DFT results

DFT (PBE) predicts that the (100) surface of Hf2TaC3 (C2/m) (6.8 Å film) (remark: doubtful: the k-mesh, or the interpolation on it, may be too coarse) has a mean density of states in a window of roughly ±0.2 eV centred on EF of 0.242 states/eV per atom.
DFT-LDA predicts that the (0001) surface plane of hcp silver (P6_3/mmc, no. 194) (slab thickness = 14.1 Å) (remark: doubtful: it includes the strain energy of another functional's geometry) has a surface energy γ of 1.16 J m-2. Experiment gives Ag (Fm-3m) a mean surface energy of 1.14 J/m² (crystal-vapour).